With DFT-LDA, we obtain for In_{Ge} in Ge3 Ti5 (space group P-31m) (1 in 18) (remark: doubtful: it includes the strain energy of another functional's geometry) a substitution energy of 2.03 eV.